DFT-PBEsol run on tetragonal PbTiO3 (P4mm), +3% uniaxial strain along [001], other dimensions held (remark: doubtful) finished: m_e* = 0.90 m0
DFT-PBE run on In3Ga2AlN6 (Cm), -0.5% uniaxial deformation along [001] finished: m_e* = 0.09 m0
DFT-PBEsol run on MgInAlO4 (Imma), -2.25% biaxial strain in (001), no Poisson relaxation finished: m_e* = 0.31 m0
DFT-PBE run on Zr2PtNiSn2 (R3m), +3% uniaxial deformation along [1-100] (remark: doubtful) finished: m_e* = 0.91 m0
GLLB-SC run on KAg2PS4 (I-42m), biaxial ε_∥ = +2%, (100) plane finished: m_e* = 0.26 m0
DFT-PBEsol run on Sn3Hf3N8 (Imm2), at the lattice parameters of Sn3Ge3N8 finished: m_e* = 0.61 m0
DFT-PBEsol run on GaTe, two-dimensional crystal finished: m_e* = 0.27 m0
DFT-r2SCAN run on YGa2Al3N6 (Cm) finished: m_e* = 0.26 m0
DFT (LDA) run on CaPbTe2 (P4/mmm), +2.4% biaxial strain in (001), no Poisson relaxation finished: m_e* = 0.13 m0
LAK run on BiYAl2O6 (I-42m), under 4 GPa pressure finished: m_e* = 0.32 m0
DFT-PBEsol run on MgCdTe2 (P3m1), +1.5% biaxial strain in (0001), no Poisson relaxation finished: m_e* = 0.11 m0
DFT-r2SCAN run on AlNbO4 (P-4m2) (remark: doubtful) finished: m_e* = 0.75 m0
optB86b-vdW run on In3AlGa2P6 (P31m), +2% biaxial strain in (0001), no Poisson relaxation finished: m_e* = 0.12 m0
DFT-PBE run on BaAg2SnS4 (I222) finished: m_e* = 0.33 m0
PBE+D3(BJ) run on Cu3TeS3Cl (R3m), -1.6% biaxial strain in the (10-10) plane finished: m_e* = 0.35 m0
DFT-PBEsol run on LiF (Fm-3m) finished: m_e* = 0.89 m0
DFT-PBEsol run on CuI, sheet finished: m_e* = 0.34 m0
DFT-PBE run on ScIn4AlN6 (Cm) finished: m_e* = 0.14 m0
mBJ run on calcite-type GaBO3 (R-3c) finished: m_e* = 0.55 m0
DFT-PBEsol run on monoclinic HfO2 (P2_1/c), under 6 GPa pressure finished: m_e* = 1.19 m0
rSCAN run on A-type Y2O3 (P-3m1) finished: m_e* = 0.80 m0
PBE+D4 run on Bi2InSbS6, two-dimensional crystal finished: m_e* = 0.21 m0
DFT-PBEsol run on SrLaGaO4 (I4mm), biaxial ε_∥ = +0.5%, (110) plane finished: m_e* = 0.65 m0
DFT-PBE run on In8GeSiO16 (P-1), under 4 GPa pressure finished: m_e* = 0.21 m0